Calculated properties

## ordered Mg0.5Cd1.5GeO4 (space group R-3m)
GGA-PBEsol results
remark: without LO-TO splitting
ω_max(Γ): 718 cm⁻¹